Calculations on the H-doped W Σ3(111) grain boundary (interstitial site 1) with DFT (r2SCAN) yield a segregation energy per defect of -1.12 eV, a γ$_{GB}$ of 1.58 J/m2, an excess volume V$_{ex}$ of 0.385 Å and a RA product of 1.402 fΩ m².
Calculations on Si migration along O-Si⁴⁺-O in amorphous SiO$_{2}$ (model B, around site 110, Si-O-Si angles 144° and 135°) with PET-MAD (a learned potential) yield an activation energy for migration of 0.0300 eV.
Calculations on Sb_Si at the a-Ni$_{0.50}$Si$_{0.50}$/Si contact (plane 2, site 1, 4 Si neighbours, sample 3) with HSE06 + spin-orbit coupling yield an impurity segregation energy from the bulk of -0.86 eV and a ΔΦ$_{Bn}$ of -0.638 eV.
Calculations on a (10-13) grain boundary in Ru with S in hole 1 with LDA (Quantum ESPRESSO, on a learned potential's structure) yield a segregation energy per defect of -0.84 eV and a γ$_{GB}$ of 0.27 J/m2.
Calculations on N diffusing along the O-Si(IV)-O linkage in vitreous SiO$_{2}$ (model A, around site 40, Si-O-Si bridging angles 128° and 128°) with hybrid DFT (HSE06) yield a form. energy w.r.t. the atom in c-Si of 3.63 eV, a reaction energy of the hop of -1.12 eV and an activation energy for migration of 2.14 eV.
Calculations on O migration along the O-Si⁴⁺-O path in a-SiO$_{2}$ (model A, site 123, Si-O-Si angles 155° and 147°) with HSE06 (VASP, on relaxed structures, arrangements: 3, test path: True) yield an activation energy for migration of 1.91 eV.
Calculations on the C hop via O-Si⁴⁺-O (Si(001)/SiO$_{2}$ interface, model B, around site 32, ∠Si-O-Si 157°/152°, strain ε = +4.0%) with hybrid DFT (HSE06) yield a form. energy w.r.t. the atom in c-Si of 3.72 eV and a reaction energy of the hop of 0.490 eV.
With r2SCAN (our DFT code, free layers: 2, k points: 12, layers: 4), we obtain for O on Cu(111) an O adsorption energy (θ = 1/2 → 1 ML) of 1.07 eV.
Calculations on Sb for Si in plane 5 (site 1, with 4 Si as neighbours) at a contact of amorphous Ti0.50Si0.50 on Si, sample 14 with r2SCAN (VASP, relaxed) yield an impurity segregation energy from the bulk of -0.12 eV, a ΔΦ$_{Bn}$ of -0.694 eV and a volume expansion caused by the dopant of 9.07 Å3.
Calculations on the O-decorated (10$\bar{1}$4) grain boundary of Ru (interstitial site no. 1) with HSE06 (our DFT code, on a learned potential's structure, coarse mesh) yield a segregation energy per defect of -2.34 eV.
With the mean of r2SCAN and BEEF-vdW, we obtain for oxygen on the Pt(111)-supported Ru monolayer following 3 L O$_{2}$ exposure at 400 K a differential adsorption energy ΔE$_{diff}$ of the last O adatoms of -3.05 eV and a mean adsorption energy of oxygen of -3.07 eV.
With BEEF-vdW (VASP, free layers: 2, k points: 12, layers: 4), we obtain for O on Ag(111) under +0.5% strain an adsorption energy E$_{ads}$ of O at 1/4 monolayer of -0.27 eV and a work function shift at 1/4 ML coverage of 1.24 eV.
Calculations on B hopping along Si²⁺-O-Si³⁺ at a Si(001)/SiO2 interface, model B (across 19: Si-O-Si 148°) at +3.6% strain with PET-MAD (a learned potential) yield a reaction energy of the hop of 0.850 eV.
With r2SCAN (our DFT code, on a learned potential's structure), we obtain for the (11$\bar{2}$3) ruthenium grain boundary containing a substitutional carbon impurity at its compact site a RA product of 0.777 fΩ m².
With CCSD(T) (PySCF, jul-cc-pV(D+d)Z), we obtain for the SnHF + H$_{3}$Si–F insertion reaction an E$_{bind}$ of the complex of 39.68 kJ/mol.
With DFT (r2SCAN), we obtain for a Σ11(113) grain boundary in Co with S for its tight atom a segregation energy per defect of -0.35 eV and an excess volume V$_{ex}$ of 1.30 Å.
With r2SCAN (VASP, unrelaxed, k points: 4, spin orbit: False), we obtain for the Si/amorphous Hf$_{0.50}$Si$_{0.50}$ interface (sample 3) with B in place of Si at site 4 of layer 2 (neighboring atoms: 2 Hf and 4 Si) an impurity segregation energy from the bulk of -1.18 eV and a ΔΦ$_{Bn}$ of 0.138 eV.
Calculations on the Si⁰–Si²⁺–O migration pathway for aluminum at the interface of (001)-oriented silicon with SiO$_{2}$ (model B, entry 34: Si–Si = 2.34 Å, Si–O–Si = 145°) with HSE06 (VASP, on relaxed structures, arrangements: 3) yield a form. energy w.r.t. the atom in c-Si of 2.04 eV.
Calculations on sample 2 of the a-Ti$_{0.33}$(Si,Ge)0.67/Si$_{0.5}$Ge$_{0.5}$ contact stack with As in place of Ge in the film (site 5, coordination shell of 5 Ti, 1 Ge and 1 Si) with r2SCAN (our DFT code, on VASP's structure) yield an impurity segregation energy from the bulk of -1.12 eV and a ΔΦ$_{Bn}$ of -0.023 eV.
With kinetic Monte Carlo on the mean of r2SCAN and BEEF-vdW, we obtain for the oxygen adlayer formed by exposing Ni(111) to 3 langmuirs of O$_{2}$ at 350 K an atomic oxygen coverage Θ of 0.23 ML.
Calculations on the insertion reaction of Al(SH) with the H$_{3}$Si–GeH$_{3}$ σ bond with MP2 (PySCF, basis: jun-cc-pV(Q+d)Z) yield a ΔE of reaction of -108.35 kJ/mol.
Calculations on the O$_{2}$/Mo(110) system at 1/2 ML O precoverage with BEEF-vdW (VASP, free layers: 2, k points: 12, layers: 4) yield an O$_{2}$ dissociation barrier height of 0.00 eV, an O$_{2}$ dissociative adsorption energy E$_{ads}$ of -6.33 eV and a work function prior to adsorption of O$_{2}$ of 5.55 eV.
With r2SCAN (VASP, relaxed, force limit: 0.015), we obtain for S hopping along Si²⁺-O-Si³⁺ at a Si(110)/SiO2 interface, model C (across 30: Si-O-Si 148°) an activation energy for migration of 0.36 eV.
With BEEF-vdW (VASP), we obtain for the oxygen adlayer formed by exposing W(110) to 10 langmuirs of O$_{2}$ at 300 K a differential adsorption energy ΔE$_{diff}$ of the last O adatoms of -3.25 eV and a mean adsorption energy of oxygen of -3.75 eV.
Calculations on O/Re(1 ML)/Mo(110) with the mean of r2SCAN and BEEF-vdW yield an adsorption energy E$_{ads}$ of O at 1/4 monolayer of -3.39 eV and a surface–subsurface layer swap energy with adsorbed O of -0.27 eV per atom.
With the mean of r2SCAN and BEEF-vdW, we obtain for oxygen on Os(0001) at +4% strain an adsorption energy E$_{ads}$ of O at 1/4 monolayer of -2.80 eV, a frequency of the oxygen vibration normal to the surface at 1/4 ML coverage of 463 cm⁻¹ and a surface–subsurface layer swap energy with adsorbed O of 0.00 eV per atom.
With hybrid DFT (HSE06), we obtain for Li hopping along O-Si⁴⁺-O at a Si(001)/SiO2 interface, model B (around 28: Si-O-Si 153° and 134°) at -1.5% strain a form. energy w.r.t. the atom in c-Si of -0.73 eV and a reaction energy of the hop of -0.07 eV.
Calculations on a Σ5(310) GB in Ir with interstitial Si at site 1 with r2SCAN (our DFT code, on a learned potential's structure, coarse mesh) yield a segregation energy per defect of -1.19 eV.
With r2SCAN (our DFT code, on a learned potential's structure, mesh ang: 32), we obtain for a Σ5(210) grain boundary in Cu with S in hole 1, in a 2-fold cell a segregation energy per defect of -0.96 eV.
Calculations on the insertion reaction of SiHF with the H$_{3}$Si–SiH$_{3}$ σ bond with CCSD(T) at the basis limit yield an insertion activation energy ΔE‡ of 29.22 kJ/mol, a ΔE of reaction of -179.28 kJ/mol and an attacker singlet/triplet gap of 167.30 kJ/mol.
With r2SCAN (our DFT code, on a learned potential's structure, mesh ang: 32), we obtain for a Σ = 13 (134) rhodium grain boundary with O inserted into interstice 2 a segregation energy per defect of -1.23 eV.
With HSE06 (CP2K, on relaxed structures, arrangements: 3), we obtain for C migrating along Ge-O-Si⁴⁺ (Ge substituting for Si⁴⁺) in amorphous SiO$_{2}$ (model A, across 31, Si-O-Si bond angle 142°) a form. energy w.r.t. the atom in c-Si of 3.78 eV.